Simulation summary

The etch step (*CH2)2(*O)SiF + HF(g) → (*CH2)(*O)SiF2 + *CH3 (HF breaking the Si-C back bond; CH2 in place of two of the site's O neighbours) on silanol-terminated alpha-cristobalite SiO2 (101) surface, 4.9 OH nm⁻², all single silanols (1.63 nm^2 surface supercell) was studied in transition-state theory on ωB97M-V//r2SCAN+rVV10 (remark: r2SCAN+rVV10 missed its lab check on barriers), where its log10 of the rate of crossing the barrier in s⁻¹ (from the gas at 1 Torr, per free site, 25 °C) equals -25.6, its log10 of the rate of crossing the barrier in s⁻¹ (from the gas at 1 Torr, per free site, 250 °C) equals -13.6, its log10 of the rate of crossing the barrier in s⁻¹ (from the gas at 1 Torr, per free site, 600 °C) equals -7.1, its log10 of the rate constant of crossing the barrier in s⁻¹ (from the adsorbed state, 25 °C) equals -25.5, its log10 of the rate constant of crossing the barrier in s⁻¹ (from the adsorbed state, 250 °C) equals -9.4 and its log10 of the rate constant of crossing the barrier in s⁻¹ (from the adsorbed state, 600 °C) equals -0.8. Within transition-state theory on rev-vdW-DF2//r2SCAN+rVV10, the etch step (*Si)2(*SiH)Si(OH) + HCl(g) → (*Si)(*SiH)SiCl(OH) + *SiH (HCl breaking the Si-Si back bond) on OH/H-terminated Si(100)-(2×1), one OH and one H per dimer, with the OH groups all on one side of the row (1.18 nm^2 surface supercell) (remark: r2SCAN+rVV10 missed its lab check on barriers; a lower path may exist) is found to have a log10 of the rate of crossing the barrier in s⁻¹ (from the gas at 1 Torr, per free site, 25 °C) of -24.8, a log10 of the rate of crossing the barrier in s⁻¹ (from the gas at 1 Torr, per free site, 250 °C) of -12.9, a log10 of the rate of crossing the barrier in s⁻¹ (from the gas at 1 Torr, per free site, 600 °C) of -6.5, a log10 of the rate constant of crossing the barrier in s⁻¹ (from the adsorbed state, 25 °C) of -23.0, a log10 of the rate constant of crossing the barrier in s⁻¹ (from the adsorbed state, 250 °C) of -7.5 and a log10 of the rate constant of crossing the barrier in s⁻¹ (from the adsorbed state, 600 °C) of 0.8.